Calculated properties

crystal, case, method, remark, result
gaseous Ge(allyl)2, name: bis(allyl)germanium, ωB97M-V//ωB97X-D3(BJ), not checked against measurements, "VIE 7.91 eV; adiabatic IP 7.48 eV; electron affinity (adiabatic, anion rearranged) 0.47 eV; E(neutral) − E(anion) at the rearranged anion geometry 1.03 eV"
gaseous Ru(allyl)Br(CO), name: (allyl)bromo(carbonyl)ruthenium, ωB97M-V//ωB97X-D3(BJ), not checked against measurements, VIE 8.47 eV; adiabatic IP 8.13 eV; vertical first electron affinity 0.82 eV; EA_adiab 1.82 eV; negative-ion vertical detachment energy 2.88 eV
gaseous Fe(C2Me2)(CO)3, name: (2-butyne)tricarbonyliron, r2SCAN-D4//ωB97X-D3(BJ), not checked against measurements; the double hybrid and the other functionals disagree, VIE 8.23 eV; vertical first electron affinity 1.25 eV; EA_adiab 1.66 eV; negative-ion vertical detachment energy 1.91 eV
gaseous CF, name: carbon monofluoride, B2GP-PLYP-D3(BJ)//ωB97X-D3(BJ), not checked against measurements, VIE 9.68 eV; vertical first electron affinity 0.11 eV; negative-ion vertical detachment energy 0.83 eV